First-principles data

According to PW91, the (0001) facet of α-quartz germanium dioxide (13.4 Å slab) has an ionization potential of 8.24 eV.
According to PBE, the (010) surface of SiCO4 in Cc (7.8 Å film) has an ionization potential of 8.50 eV.
At the LDA level, a sheet of rhombohedral Al₂SeS in R3m (2-layer) (remark: doubtful) shows an ionization potential of 5.96 eV.
According to HSE06@PBE, the (111) facet of strontiofluorite (strontium fluoride) (16.6 Å slab) has an ionization potential of 9.50 eV. When SrF2 (Fm-3m) is measured, the ionisation energy is 10.96 eV (printed as work function, Fermi energy plus half the gap).
At the r²SCAN level, the (100) facet of B27 titanium monosilicide (6.5 Å slab) shows an ionization potential of 2.96 eV.
According to PBE, the (010) surface of Zn4S2SeTe in Cm (10.1 Å film) has an ionization potential of 5.68 eV.
According to r²SCAN, the (010) facet of α-calcium hydride (5.4 Å slab) has an ionization potential of 4.74 eV.
At the PBE level, the (001) facet of baddeleyite-type TaNO (7.7 Å slab) shows an ionization potential of 6.87 eV.
According to PBE, the (100) facet of monoclinic Ga₅As₃Sb₂ in C2 (9.4 Å slab) has an ionization potential of 4.52 eV.
At the HSE06@PBE level, a sheet of CdI2-type hafnium disulfide (3-layer) shows an ionization potential of 6.86 eV.
According to RPBE, the (100) facet of ferroelectric orthorhombic hafnium oxide (7.8 Å slab) has an ionization potential of 7.07 eV.
At the PBEsol level, the (001) facet of rutile magnesium fluoride (10.8 Å slab) shows an ionization potential of 7.88 eV.